Calculated properties

Tc₂Os₃C (P6̄m2); DFT-r2SCAN; R(58.4 nm) from TDDFT 39.8 %; R(30.4 nm) from TDDFT 0.87 %; inverse absorption coefficient α⁻¹ at 58.4 nm from time-dependent density functional theory 3.8 nm; inverse absorption coefficient α⁻¹ at 30.4 nm from time-dependent density functional theory 20.3 nm
Mg₂PN₃ (Cmc2₁); DFT-r2SCAN; total magnetic moment per atom 0.00 μB/atom
Li6Zn13O16 (P-43n); DFT-r2SCAN; dimensionless Fröhlich parameter α (electrons) 1.16; large-polaron binding energy Ep (electrons) 79.8 meV; Fröhlich polaron mass for electrons 0.373 m₀; Fröhlich coupling constant for holes 2.82; large hole polaron binding energy 199.0 meV; effective mass of the large hole polaron 3.598 m₀
Si2O3Br2 (C2); DFT-r2SCAN; E_form -2.23 eV/atom
(120)-oriented ZnBeTe₂ surface (Pna2₁); r²SCAN+rVV10; specific surface energy 0.45 J/m2
rhombohedral LaWN₃, temperature: 300; DFT-r2SCAN; maximum directional lattice thermal conductivity at 300 K from the Boltzmann transport equation with r2SCAN 7.83 W/mK; mean κ_lat at 300 K with no phonon–isotope scattering (r2SCAN phonon BTE) 7.52 W/mK; 4ph scattering rate Γ_4ph normalised by the total rate for heat-carrying modes at 300 K (BTE with r2SCAN force constants) 5.6 %; mean free path above which phonons carry half of the heat at 300 K (Boltzmann transport, r²SCAN) 15.2 nm; lattice thermal conductivity along the a axis at 300 K from the Boltzmann transport equation with r2SCAN 7.83 W/mK; lattice thermal conductivity along the b axis at 300 K (BTE, r2SCAN) 7.83 W/mK
BaLaVMoO₆ (F4̄3m); DFT-r2SCAN; largest atom-resolved magnetic moment 1.30 μ_B; μ0M 0.00 T; modulus of the electron spin polarization P(EF) 0.00 %
Cs4Be2SnGeTe8 (F222); r²SCAN+rVV10; theoretical band-gap energy 1.22 eV
TiTaReOs (F4̄3m); DFT-HSE06; density ρ 16.35 g/cm3; E_hull (compound itself excluded from the hull) 34 meV per atom
Mg₂BeTa₆O₁₁ (P3m1), temperature: 300; Boltzmann equation in PET-MAD, on a structure that the potential relaxed and DFT didn't; MLIP-BTE ⟨κ_lat⟩ at 300 K 5.63 W/mK; κph at 300 K along the most thermally conductive direction, from the BTE using a machine learning potential (MLP) 6.03 W/mK; lattice thermal conductivity along the least conductive direction at 300 K (BTE, machine-learned potential) 4.82 W/mK; lattice thermal conductivity anisotropy ratio κ_max/κ_min at 300 K (BTE, machine-learned potential) 1.25; direction-averaged LTC in the isotopically pure limit at 300 K (MLP-based phonon BTE) 5.66 W/mK; average phonon broadening relative to mode frequency at 300 K from the BTE with a machine-learning force field 1.18 %
Na₂Sr₂N (P3̄m1); DFT-PBEsol; electrical resistivity due to phonon scattering at 300 K along the least resistive direction 7.21 micro-ohm cm; resistivity anisotropy ρ_max/ρ_min 71.88; electron-phonon resistivity at 77 K in the Ziman approximation 2.04 micro-ohm cm; relative temperature coefficient of the electron-phonon resistivity, d(ln ρ)/dT, at 300 K 0.355 % per K; Drude relaxation time at 300 K 33.3 fs; PBEsol plasma energy 3.70 eV
MgV2O4 (I41/a), temperature: 600; Boltzmann equation in r²SCAN+U (remark: without scattering by spins); average lattice thermal conductivity at 600 K (r2SCAN+U) 14.9 W/mK; lowest directional κL at 600 K (r2SCAN+U, phonon BTE) 14.85 W/mK; ratio of κph along the most conductive direction to that along the least conductive (600 K, Boltzmann equation, r²SCAN+U) 1.01
KNaAl₂Sb₈ (P2₁/m); strained cells' levels (r²SCAN, without spin-orbit coupling); conduction-band deformation potential 3.5 eV
CaGeSBr (P-3m1); r²SCAN+rVV10; E_form -1.54 eV/atom
LiPd₃H₄ (Pbam); r²SCAN with the coupling to phonons; Sommerfeld constant γ from r2SCAN 5.12 mJ/(mol K²)
(403̄)-oriented Ga₄NbO₈ surface (C2/m); DFT-r2SCAN; specific surface energy 0.94 J/m2